First-principles data

Crystal, Symmetry, System, Method, Remark, Result
AgMgVO4, Pnma, "(101) surface, ending in O (out of Ag2VO) over 2 O, Ag2V (out of Ag2VO) and V, from the bulk band edges", r²SCAN, -, electron affinity χ 4.6 eV
Sr6Si2O(001) surface, "P2_1/c, #14", terminated by a half-occupied layer of O over 2 Sr, r²SCAN, -, surface energy per unit area 0.6 J m-2
dolomite-type MgSn(BO3)2(01-12) surface, -, "terminated by a half-occupied layer of O over a half-occupied layer of B2O2, a half-occupied layer of O and MgSn, from the bulk band edges", r²SCAN, -, ionization energy 8.6 eV
ErCuS2, Pnma, Mg on Cu's site, r2SCAN with HSE06 band edges, 4f levels left out, (0/+) thermodynamic transition level above the valence band edge 2.61 eV; donor ionization energy (0/+) 0.05 eV